Computed values

Crystal & Case & Functional & Remark & Result \\
\hline
OH-terminated amorphous InGaZnO$_{4}$ (6.9 OH nm⁻²) & surface Ga atom (bonded to 3 O, and to N of the adsorbate; 1.1 Å below the adsorbate-free surface's top heavy atom) beside reacted SiH2(NEt2)2 (turned into C8H23N2Si (with H from the slab, on Ga and O)), coverage 0.43 per nm² & r2SCAN+rVV10 & one small patch, and a learned potential made the glass; the surface is metastable, as it has a lower form; other products may be lower & shortest Ga-O bond distance 1.83 Å; largest bond length d(Ga–O) 1.87 Å; bond length between surface Ga and adsorbate N 1.98 Å \\
bare β-Ga$_{2}$O$_{3}$ (010) surface & surface Ga atom (bonded to 3 O, and to Mo of the adsorbate; level with the adsorbate-free surface's top heavy atom) beside intact adsorbed Mo(CO)6, coverage 0.73 per nm² & r2SCAN+rVV10 & the surface is metastable, as it has a lower form & shortest Ga-O bond distance 1.80 Å; largest bond length d(Ga–O) 1.98 Å; bond length between surface Ga and adsorbate Mo 2.73 Å \\